Simulation summary

* H6KNaRbRh (No. 156): DFT-HSE06 bulk modulus 14 GPa
* BaHf3O8Sr (No. 8): MACE-MPA-0 (machine-learned potential) bulk modulus 104 GPa
* B2NbV (No. 38): DFT-HSE06 bulk modulus 290 GPa
* Al3Rh (No. 63): DFT-PBEsol bulk modulus 138 GPa
* Cu2Rb2SeTe (No. 38): MACE-MPA-0 (machine-learned potential) bulk modulus 14 GPa
* BaMgIn2 (Fm-3m): DFT (LDA) bulk modulus 40 GPa
* NiPdSi4 (No. 123): DFT-PBEsol bulk modulus 146 GPa
* MoS2Se2W (No. 1): PET-OMat-S+D3(BJ) (machine-learned potential) bulk modulus 56 GPa
* BiCu3Se4 (No. 215): PET-OMat-S (machine-learned potential) bulk modulus 58 GPa
* H6Mg2Sr (No. 123): MACE-MPA-0 (machine-learned potential) bulk modulus 40 GPa
* CuRbSe (No. 194): PET-OMat-S (machine-learned potential) bulk modulus 33 GPa
* AuV4 (No. 87): DFT-PBEsol bulk modulus 201 GPa
* SrLaAg2P2 (P-3m1): DFT-PBEsol bulk modulus 76 GPa
* AuCuIn2Te4 (No. 121): PET-OMAD-S+D3(BJ) (machine-learned potential) bulk modulus 55 GPa
* HfO8Sr6 (No. 225): DFT-PBEsol bulk modulus 94 GPa
* Al4Co (No. 87): DFT-PBEsol bulk modulus 122 GPa